Calculated properties

low-density amorphous structure of InGaZnO4 at 5.53 grams per cubic centimetre, Ga atom (bonded to 4 O at 1.83 to 1.87 Å), sample 4, generated by quenching, no defect introduced | HSE06 on r2SCAN geometries (remark: such values missed their lab check; a learned potential made the glass) | ⁷¹Ga quadrupole coupling C_Q (eQV_zz/h) -5.5 MHz
a-In–Ga–Zn–O with cation ratio In:Ga:Zn = 2:1:1, Ga atom (bonded to 4 O; 3.47 Å from the defect) at interstitial H (charge +1; as a hydroxyl; nearest metals In at 2.7 Å, In at 2.7 Å, In at 2.8 Å, In at 3.2 Å and Ga at 3.4 Å) | LAK on r2SCAN geometries (remark: such values missed their lab check; a learned potential made the glass) | ⁷¹Ga quadrupole coupling C_Q (eQV_zz/h) 19.9 MHz
a-In–Ga–Zn–O with cation ratio In:Ga:Zn = 5:1:6, Ga atom (bonded to 5 O at 1.84 to 2.12 Å), sample 1, generated by quenching, no defect introduced | r2SCAN with semicore states (remark: such values missed their lab check; a learned potential made the glass) | ⁷¹Ga quadrupole coupling C_Q (eQV_zz/h) -24.1 MHz
a-In–Ga–Zn–O with cation ratio In:Ga:Zn = 1:1:4, Ga atom (bonded to 4 O; 3.75 Å from the defect) at an O vacancy (charge 0; the missing O was bonded to 1 In, 1 Ga and 1 Zn; nearest metals In at 1.9 Å, Zn at 2.0 Å, Ga at 2.0 Å, Zn at 3.2 Å and Zn at 3.3 Å) | LAK on r2SCAN geometries (remark: such values missed their lab check; a learned potential made the glass; it may ionize in a larger cell) | ⁷¹Ga quadrupole coupling C_Q (eQV_zz/h) -14.6 MHz
a-In–Ga–Zn–O with cation ratio In:Ga:Zn = 1:2:1, Ga atom (bonded to 4 O; 2.93 Å from the defect) at an O vacancy (charge +2; the missing O was bonded to 2 Ga and 1 Zn; nearest metals Zn at 2.1 Å, Ga at 2.7 Å, Ga at 2.9 Å, Ga at 3.3 Å and Ga at 3.3 Å) | HSE06 on r2SCAN geometries (remark: such values missed their lab check; a learned potential made the glass; includes a lasting rearrangement of the glass) | ⁷¹Ga quadrupole coupling C_Q (eQV_zz/h) -35.6 MHz
amorphous In-Ga oxide (In:Ga = 1:1), Ga atom (bonded to 5 O; 3.24 Å from the defect) at an O vacancy holding one H (charge -1; as H on metal; the missing O was bonded to 3 In; nearest metals In at 1.7 Å, In at 1.9 Å, In at 2.4 Å, Ga at 3.4 Å and In at 3.4 Å) | HSE06 on r2SCAN geometries (remark: such values missed their lab check; a learned potential made the glass; metals trap two of the electrons, and in HSE06 such forms are almost never as stable as charge +1) | ⁷¹Ga quadrupole coupling C_Q (eQV_zz/h) 18.8 MHz
a-In–Ga–Zn–O with cation ratio In:Ga:Zn = 1:3:2, Ga atom (bonded to 4 O; 3.40 Å from the defect) at an O vacancy holding one H (charge -1; as H on metal; the missing O was bonded to 2 Ga and 1 Zn; nearest metals Zn at 1.2 Å, Ga at 1.8 Å, Ga at 2.2 Å, Zn at 3.1 Å and Zn at 3.6 Å) | r²SCAN (remark: such values missed their lab check; a learned potential made the glass; metals trap two of the electrons, and in HSE06 such forms are almost never as stable as charge +1; includes a lasting rearrangement of the glass) | ⁷¹Ga quadrupole coupling C_Q (eQV_zz/h) 11.8 MHz | asymmetry parameter η of the electric field gradient tensor 0.55
amorphous Ga2O3, Ga atom (bonded to 5 O; 3.88 Å from the defect) at interstitial H (charge +1; as a hydroxyl; nearest metals Ga at 2.4 Å, Ga at 2.5 Å, Ga at 2.6 Å, Ga at 2.7 Å and Ga at 3.2 Å) | LAK on r2SCAN geometries (remark: such values missed their lab check; a learned potential made the glass) | ⁷¹Ga quadrupole coupling C_Q (eQV_zz/h) -24.1 MHz